hcp Ni by HSE12 (remark: without LO-TO splitting) → highest phonon wavenumber at q = 0 (without LO–TO splitting) 251 cm^-1
InPbS3 (space group P-31m, No. 162) by BEEF-vdW → electronic density of states near the Fermi level (within about 0.2 eV) 0.094 states/eV per atom
KHg2AlS4 (space group I222, No. 23), pressurized to 1 GPa by DFT (LDA) → computed bandgap energy 0.97 eV
ordered Mg0.25Cd0.75S (space group C2/m, No. 12) by SevenNet-l3i5 (machine-learned potential) → lowest optical-branch frequency at the BZ center (negative for an imaginary mode) 61.43 cm^-1
ScCu2Al3 (space group P6/mmm, No. 191) by r²SCAN-L → enthalpy of formation -0.36 eV per atom
ZrCo2As2 (space group I4/mmm, No. 139) by MS-PBEl (remark: doubtful: it includes the strain energy of another functional's geometry) → enthalpy of formation -0.56 eV per atom
CaCN2 (space group C2/m, No. 12) by DFT-PBEsol → Hill-averaged shear modulus GH 19.26 GPa, isotropic Young's modulus in the Voigt–Reuss–Hill (VRH) scheme 53.20 GPa, polycrystalline Poisson's ratio ν (Hill average) 0.381, vL (polycrystal) 6.569 km s⁻¹, aggregate shear-wave velocity VS 2.878 km s⁻¹, Debye temperature from elastic constants 398.6 K
Sr2Pd3Ge (space group R-3m, No. 166) by PBEsol+SOC → electronic density of states near the Fermi level (within about 0.2 eV) 0.467 states/eV per atom
SrLaCu (space group Cmcm, No. 63) by DFT-HSE06 (remark: without LO-TO splitting) → highest phonon wavenumber at q = 0 (without LO–TO splitting) 126 cm^-1
MgZnAl (space group I4mm, No. 107) by DFT-r2SCAN → V/N 17.1 Å3/atom
Ba2HfS4 (space group I4/mmm, No. 139) by GLLB-SC → computed bandgap energy 2.11 eV
In2Ga2AsP2Sb (space group P2, No. 3) by SevenNet-l3i5 (machine-learned potential) → V/N 26.5 Å3/atom